Pt6AgAuB2 (space group #191) by r²SCAN => g(E_F) 0.35 per eV per atom